Simulation summary

r²SCAN gives cleavage fracture on (311) planes in CoSi₂ (Fm-3m) (CaF2-type, cut across a 0.40 Å interplanar gap to give one Co- and one Si-terminated surface) (remark: may be of another magnetic state) a surface broken bond density Db of 47.0 per nm² and a longitudinal elastic constant normal to the plane of 300 GPa.
r²SCAN predicts that cleavage fracture on (001) planes in NiSi (Pnma) (MnP-type, b < a < c, cleaved between atomic layers 0.93 Å apart, both faces Si-terminated) has a surface broken bond density Db of 46.8 per nm² and a longitudinal elastic constant normal to the plane of 257 GPa.
r²SCAN predicts that cleavage fracture on (110) planes in GaSb (F-43m) (cleavage across an interplanar gap of 2.17 Å, exposing Ga and Sb atoms on each side) has a surface broken bond density Db of 7.5 per nm² and a longitudinal elastic constant normal to the plane of 104 GPa.
r²SCAN gives cleavage on the (0001) plane of ZrB2 (P6/mmm) (AlB2-type structure, cut between atomic planes 1.78 Å apart, with Zr outermost on one side and B on the other) a surface broken bond density Db of 69.0 per nm² and a longitudinal elastic constant normal to the plane of 441 GPa.
r²SCAN gives cleavage fracture on (111) planes in RuSi (Pm-3m) (interlayer spacing 0.84 Å at the cut, Ru termination on one face and Si on the other) a surface broken bond density Db of 81.6 per nm² and a longitudinal elastic constant normal to the plane of 378 GPa.
r²SCAN gives cleavage fracture on (110) planes in MoSi₂ (I4/mmm) (C11b, Mo–Si/Mo–Si cleavage, interplanar distance 2.26 Å at the cut) a surface broken bond density Db of 33.9 per nm² and a longitudinal elastic constant normal to the plane of 471 GPa.
r²SCAN gives cleavage fracture on (001) planes in TiSi₂ (Fddd) (C54 phase, b < a < c, cleaved at the 2.13 Å interlayer spacing, both surfaces terminated by Ti and Si) a surface broken bond density Db of 30.5 per nm² and a longitudinal elastic constant normal to the plane of 440 GPa.
r²SCAN predicts that cleavage fracture on (10-11) planes in Ru (P6₃/mmc) (interlayer spacing 1.71 Å at the cleavage plane) has a surface broken bond density Db of 53.2 per nm² and a longitudinal elastic constant normal to the plane of 602 GPa.